iron tetraphosphide in C222_1, orthorhombic
functional: OFR2
formation energy per atom: -0.4 eV per atom

CaHOF in Pmn2_1, orthorhombic
functional: r2SCAN
formation energy per atom: -2.8 eV per atom

Nb3Ni in Pm-3n, cubic
functional: HSE06
formation energy per atom: 0.0 eV per atom

WMoS3Te in P3m1
functional: optPBE-vdW
formation energy per atom: -0.7 eV per atom

TiHfSb in I4mm, tetragonal
functional: PBEsol
formation energy per atom: -0.5 eV per atom

PdAgCu in P3m1, trigonal
functional: HSE06
formation energy per atom: -0.1 eV per atom

arsenic triselenide in Pnma, orthorhombic
functional: rVV10
formation energy per atom: -0.1 eV per atom
measured: As2Se3 (phase not stated): formation enthalpy -102.6 kJ/mol

Ta2NbGa2 in P4/mbm, tetragonal
functional: r2SCAN
formation energy per atom: -0.4 eV per atom

Pb4Cd2Se3STe2 in Cm, monoclinic
functional: PBEsol
formation energy per atom: -0.4 eV per atom

FrLuTe2 in P6_3/mmc, hexagonal
functional: SCAN
formation energy per atom: -1.4 eV per atom

Sn4RuP4 in P1, triclinic
functional: PBEsol
formation energy per atom: -0.2 eV per atom

Ta3Rh in Pm-3n, cubic
functional: r2SCAN-L
formation energy per atom: -0.3 eV per atom

Ag5InGe in P4/mmm, tetragonal
functional: mBEEF
remark: doubtful: it includes the strain energy of another functional's geometry
formation energy per atom: 0.0 eV per atom

Hf3N4 in Fd-3m
functional: r2SCAN
formation energy per atom: -1.9 eV per atom

Cd5S2Se2Te in Imm2, orthorhombic
functional: PET-MAD-S 1.6 (machine-learned potential)
formation energy per atom: -0.7 eV per atom

Ag2Pd2AuSn in P1, triclinic
functional: MS-B86bl
formation energy per atom: -0.2 eV per atom